Calculated properties

C1 Hf1 N3 Ti3 [P4/mmm]
functional: PBE
lattice constant a: 4.346 Å
lattice constant c: 4.396 Å

Hf4 S1 Se11 Zr2, ultrathin sheet
functional: PBE
electron affinity: 5.04 eV